Simulation summary

DFT-PBE predicts that Al_Ga in monoclinic GaIn2Sb2As [Cm] (1/6 substitution) has a unit-cell parameter a of 14.86 angstrom, a lattice parameter b of 4.479 angstrom, a c lattice constant of 6.365 angstrom, an avg. dopant–NN distance (4 neighbors) of 2.652 angstrom and a volumetric strain based on volume per atom of -0.019 %.